Formula; Symmetry; Theory; Result; observed
RuPt2AgCu4; R-3m; r²SCAN; "crystallographic density D_x 13.12 g/cm^3; mean nearest-neighbour (NN) spacing 2.575 Å; a-axis lattice constant 4.244 Å; cell parameter along the c axis 20.77 Å; ⟨d_NN⟩ (Pt site, 14-fold coordination) 2.771 Å"; -
intermetallic Ni3Fe; P63/mmc, No. 194; r²SCAN; "mean density of states in a window of roughly ±0.2 eV centred on E_F 0.651 states/eV per atom; spin polarization near E_F -59.08 %; maximum local spin moment 3.188 μB; orbital part of the moment on the most strongly magnetic element 0.037 μB"; Ni3Fe (Cu3Au type, Pm-3m): ordered moment = 2.97 μB (for Fe, ordered, neutron diffraction)